Computed values

crystal	system	functional	remark	result
shorted ferroelectric capacitor with P4mm KNbO₃(001) meeting the terminal Ni plane of NiAl(001) at both interfaces	17 cation planes thick, ending in NbO2, CsCl-type NiAl strained to fit the film, abrupt single-domain model	r2SCAN+rVV10	not checked against measurements; sensitive to the k-mesh; carriers spilled into the film in r2SCAN+rVV10, so barriers and fields reflect a pinned band edge, not the interface	internal electric field along the film normal (positive along the polarization) -1.2 MV/cm
non-crystalline Ga₂O₃	Ga atom (neighbours O at 1.78, 1.79 and 1.94 Å; nearest metal Ga at 2.70 Å; 1.83 Å from the defect) with the most spin in its sphere at an O vacancy holding one H (charge 0; as H on metal; the missing O was bonded to 3 Ga; nearest metals Ga at 1.1 Å, Ga at 1.8 Å, Ga at 3.0 Å, Ga at 3.5 Å and Ga at 3.7 Å)	LAK on r2SCAN geometries	a learned potential made the glass; this form is never the stable one in HSE06	s-channel spin population in the atom's projector augmented-wave sphere 0.054 electrons; p-orbital spin population in the atom's PAW sphere 0.084 electrons; d contribution to the atomic spin moment inside the PAW sphere 0.020 electrons